{"formula": "ilmenite NaBiO3", "sg": "R-3", "xc": "DFT-PBEsol", "mean electron effective mass [electron masses]": 0.35}
{"formula": "Ni4GeSi3", "sg": "Pm", "xc": "DFT-PBEsol", "density of states within about 0.2 eV of the Fermi level [states/eV per atom]": 0.275}
{"formula": "Ni5AuSn2 intermetallic", "sg": "Amm2, No. 38", "case": "-4.5% uniaxial deformation along [010]", "xc": "DFT-PBEsol", "lattice constant a [Å]": 4.368, "lattice constant b [Å]": 5.235, "lattice constant c [Å]": 9.265, "density [g/cm³]": 11.41, "mean distance to the nearest neighbour [Å]": 2.572, "shortest distance from Ni to its first shell of neighbours [Å]": 2.560}
{"formula": "TaNb3Se8 (tantalum niobium selenide)", "sg": "P2/m, No. 10", "xc": "PBE+D3(BJ)", "mean distance from the Se site to its 3 nearest neighbours [Å]": 2.597}